DFT results

compound; system; functional; remark; free-surface segregation energy from an interstitial site in bulk TiSi2 (negative if bound) (solute on the SiC fracture surface) [eV]
interstitial H at the coincidence interface of C54 TiSi2(001) with Si-terminated 3C-SiC(111); one solute atom per 0.59 nm², matched at 3:7 surface cells, rotated by 10.7°, SiC strained by 1.6% and 1%, with a the shortest axis and c the longest; r2SCAN; "not checked against measurements; an idealized interface, with no sites tried inside the SiC; includes a transfer of charge that parted faces wouldn't have"; -2.07